First-principles data

DFT-LDA gives BiPbMnSr in I4/mmm (remark: not the ground state) a DOS within ~0.2 eV of E_F of 0.912 states/eV per atom, a spin polarization near the Fermi level of -22.68 % and a largest local spin magnetic moment μ_spin of 3.613 μ_B.
GGA-PBE gives TiTaAl2 in I4/mmm a DOS within ~0.2 eV of E_F of 0.616 states/eV per atom, a mean Fermi velocity ⟨v_F⟩ of 4.310 10⁵ m/s, a Drude plasma energy ħω_p averaged over directions of 4.874 eV, a bare in-plane plasma frequency ω_p,ab of 4.824 eV, a c-axis Drude plasma frequency of 4.971 eV and a direction-averaged ρλ of 10.70 10⁻¹⁶ Ω m².
GGA-PBEsol predicts that Ge2SiC in Pmm2 (at 3 GPa) has a DOS within ~0.2 eV of E_F of 0.145 states/eV per atom.
WC gives IrPd3La2Si4 in P4mm a DOS within ~0.2 eV of E_F of 0.560 states/eV per atom.